Ni₃S in No. 63, on the lattice of Pd3S
functional: MACE-MPA-0 (machine-learned potential)
remark: without LO-TO splitting
highest Γ-point phonon frequency: 326 cm-1

ZrSeTe in C2/m, +1.6% uniaxial strain along [100], other dimensions held
functional: rVV10
electronic DOS in a window of about ±0.2 eV centered on the Fermi energy: 0.165 states/eV per atom
elastic strain energy: 0.890 meV/atom
stress along the uniaxial loading direction (positive for tension): 0.592 GPa

ZrNb₂Pd₃Zn₆ in No. 44
functional: PET-MAD-S 1.6 (machine-learned potential)
atomic volume: 15.4 Å3/atom

ordered In₀.₅Ga₀.₅Bi in No. 115
functional: DFT (r2SCAN)
electronic DOS in a window of about ±0.2 eV centered on the Fermi energy: 0.070 states/eV per atom